According to r2SCAN with HSE06 band edges, the point defect Vac_Ga in ZnGa4As4S (space group R3m) (Wyckoff position 3a (0, 0, 0.4)) (remark: further charges may be stable) has a (2−/3−) defect level above the top of the valence band of 0.90 eV and a (2−/3−) defect level below the bottom of the conduction band of 0.52 eV.
According to HSE06, Ba3Al2As4(001) surface (space group Pnma) (top layer Ba, then As, from the bulk band edges) has an EA of 1.4 eV.
At the r2SCAN level, MgCuAl2(001) surface (space group Cmcm) (top layer half a plane of MgCu, then Al) shows a surface energy σ of 1.4 J/m².
According to r2SCAN with HSE06 band edges, Sc on Mg's site in spinel MgSc2Se4 (space group Fd-3m) (in the growth that favours it most) has an energy of formation for net charge +1 with the electron chemical potential at the VBM of -1.02 eV and an energy of formation for net charge 0 with the electron chemical potential at the VBM of 0.98 eV.